Simulation summary

YAlN2 (R-3m); PBE; volume per atom: 11.6 Å³ per atom
MnNiSe2 (P-3m1), on the lattice of FeNiSe2; PBEsol; density of states N(E) averaged over approximately E$_{F}$ ± 0.2 eV: 0.619 states/eV per atom; Fermi velocity averaged over the Fermi surface: 3.329 10⁵ m/s; spin polarization near the Fermi level: -14.42 %; largest single-site spin moment (m$_{max}$): 2.866 Bohr magnetons
barium diiodide (Fm$\bar{3}$m, cubic); PBEsol; frequency of the lowest Γ-point optical mode (negative values denote imaginary frequencies): 78.68 cm⁻¹; orientationally averaged electronic relative permittivity ε$_{r}$,∞: 4.015; long-wavelength refractive index n$_{∞}$ averaged over polarisation directions: 2.004; birefringence Δn (n$_{e}$ − n$_{o}$): 0.000
BiSbSeTe2 (Cm), +3% biaxial strain in the (001) plane, other dimensions held; PBE+D3(BJ); strain energy: 11.77 meV atom⁻¹; average in-plane stress (σ$_{xx}$ + σ$_{yy}$)/2 (tensile > 0): 1.842 GPa
Ta2O5 (Cmmm), +1.2% biaxial strain in the (010) plane; PBEsol; length of lattice vector a: 3.892 Å; unit-cell edge length b: 12.92 Å; unit cell dimension c: 3.912 Å; crystallographic density D$_{x}$: 7.459 g/cm³; mean distance to the closest neighbouring atom: 1.947 Å; d$_{min}$(O–first shell): 1.902 Å; vs experimental value: unstrained Ta2O5 (tantite): density = 8.45 g/cm³ (calculated from X-ray cell)
Cd3SeTe2 (P3m1); PET-OMAD-S (machine-learned potential) (remark: without LO-TO splitting); top zone-centre optical mode: 178 cm⁻¹
platinum dialuminide (P4/mmm, tetragonal); PBE (remark: without LO-TO splitting); top zone-centre optical mode: 323 cm⁻¹
Suzuki-type Na$_{6}$MnCl$_{8}$; PBE; E$_{form}$: -1.71 eV/atom